First-principles data

At the revPBE0 level, a neutral Ca vacancy defect in cubic Ca₆O₈Ti in Fm3̄m (supercell size: 30 atoms) shows a theoretical widest gap near the Fermi level of 3.468 eV, a theoretical gap between filled and empty levels of 1.205 eV, a net spin moment of the cell of 2 μB and a largest spin moment on one atom of 0.445 μB.
According to r2SCAN meta-GGA, a (110)-oriented surface of cubic Al₂IrRh in Fm3̄m (4.2 Å thick) (remark: doubtful) has a work function of 4.98 eV.
At the rev-vdW-DF2 level, a neutral S vacancy defect (site 4 of 8) in trigonal S₈TaV₂W in P3m1 (supercell size: 36 atoms) shows a mean outward shift of the defect site's first shell of neighbours of -0.015 Å and a largest shift of a host atom of 0.024 Å.
At the PET-OMAD-S (machine-learned potential) level, trigonal Bi₅GePt₃ in P31m shows a volume of 24.4 Å³ per atom.
According to PET-OMat-S (machine-learned potential), a neutral H interstitial in Nb5Ge2Sb in I4/mcm (32-atom cell, from the pure elements) has a formation energy of -0.36 eV.
According to GGA-PBEsol, La3Ag2Al4 in C2/m has a density of states within about 0.2 eV of the Fermi level of 0.679 states/eV per atom.
According to r2SCAN meta-GGA, a neutral Mg-on-Co antisite in MgZrCo in Cmcm (36-atom cell) has a density of states within about 0.4 eV of the Fermi level of 0.672 states/eV per atom.
At the DFT-LDA level, triclinic Ir₂Ta in P1̄ shows a density of states within about 0.4 eV of the Fermi level of 0.628 states/eV per atom.
According to AM05, a neutral La vacancy defect in tetragonal Ag₂LaPd₄ in I4/mmm (supercell size: 28 atoms) (remark: doubtful: the average over energy may be far from the value at the Fermi level itself, and can even change the other way) has a density of states within about 0.4 eV of the Fermi level of 0.549 states/eV per atom.
According to GGA-PBEsol, monoclinic Co₄FePd₄ in C2/m has a volume of 12.6 Å³ per atom.
At the r2SCAN meta-GGA level, P at the O position (3-fold site) in orthorhombic CsNO₃Os in Pnma (1 in every 12 substituted) shows a lattice constant a of 8.654 Å, a lattice constant b of 7.131 Å, a lattice constant c of 8.395 Å, a mean distance from the doped site to its nearest neighbour of 2.183 Å and a change in volume per atom of 4.434 %.
At the r2SCAN meta-GGA level, the (110) surface of La4PdAg3 in P4/mmm (7.9 Å film) shows a work function of 2.90 eV.
According to mBEEF, Ga2BP3 in Cm has an electron effective mass of 0.33 electron masses.
At the HSE06 hybrid DFT level, a neutral Hf vacancy defect (site 1 of 2) in orthorhombic Hf₂N₄NbZr in Pmm2 (supercell size: 32 atoms) shows a density of states within about 0.4 eV of the Fermi level of 0.228 states/eV per atom.
At the PBEsol+D3(BJ) level, O substituting for P (site 1 of 2) in Al2PN in Cm (1 in 9) (remark: doubtful: the moment doesn't fit the electron count, so bands are partly filled on this k-mesh) shows a net spin moment of the cell of 0.780 μB and a largest spin moment on one atom of 0.041 μB.
At the r2SCAN meta-GGA level, cubic Ca₃MgSr in Pm3̄m shows a density of states within about 0.4 eV of the Fermi level of 1.001 states/eV per atom.